DFT results

[r2SCAN] orthorhombic BiCa₄OSb (Cmcm): formation energy from the elements = -1.80 eV per atom
[PBE] tetragonal MoNTi (I4₁md) (remark: doubtful: it includes the strain energy of another functional's geometry): formation energy from the elements = -0.80 eV per atom